Ag3In2BiO6 (C2/m) / DFT-PBEsol / cell length a 5.876 Å / cell length b 10.18 Å / lattice parameter c 6.595 Å
cobalt monoboride (CoB) (Pnma), Fe_Co center, dopant: Fe, 6.25% / DFT-PBEsol / cell length a 5.083 Å / cell length b 3.050 Å / lattice parameter c 3.883 Å / ⟨d⟩ from the doped site to its 7 NNs 2.081 Å / volume change per atom 0.116 %